Simulation summary

PBEsol+DMFT gives Ta3MoN2 [P3m1] a maximum dynamically screened moment of a d shell in the paramagnetic state of 0.129 μB, a largest instantaneous d-shell magnetic moment of 1.777 μB and a quasiparticle mass renormalization of 1.062.
rSCAN predicts that Pb2NbTaO6 [P4/mmm] (at 12 GPa) has an electronic density of states near the Fermi level (within about 0.2 eV) of 0.392 states/eV per atom.
r2SCAN meta-GGA predicts that Ga2BN3 [Imm2] (at 2.5 GPa) has an effective mass of electrons of 0.29 mₑ.
MACE-MPA-0 (machine-learned potential) predicts that W4CoGaS8 [F-43m] (remark: without LO-TO splitting) has a highest-frequency Γ mode without LO–TO splitting of 524 cm⁻¹.
SG4 predicts that Ag7Al [Fm-3m] has an average volume per atom of 16.4 A^3/atom.
r2SCAN meta-GGA gives ScTe [P63/mmc] (-1% biaxial strain in the (0001) plane) an electronic density of states near the Fermi level (within about 0.2 eV) of 0.595 states/eV per atom, a ΔE vs. the undeformed cell of 1.349 meV per atom and a mean in-plane stress σ_∥ (positive = tensile) of -0.876 GPa.
HSE06 hybrid DFT gives BeZnHg3Te5 [Pm] (-3% biaxial strain parallel to (001)) a calculated direct gap E_g,dir of 0.718 eV, a ΔE vs. the undeformed cell of 14.57 meV per atom and a mean in-plane stress σ_∥ (positive = tensile) of -2.598 GPa.
r2SCAN+SOC gives rock salt YS [Fm-3m] an electronic density of states near the Fermi level (within about 0.2 eV) of 0.436 states/eV per atom and an avg. Fermi velocity v_F of 9.130 10⁵ m/s.